Calculated properties

Compound & Space group & Functional & Remark & Magnetic moment [μB per atom] \\
\hline
rhombohedral LiPbCl$_3$ & R3c, rhombohedral & r2SCAN+rVV10 & - & 0.0 \\
SmMg2Zr & Fm-3m & r²SCAN & 4f moments left out & 0.0 \\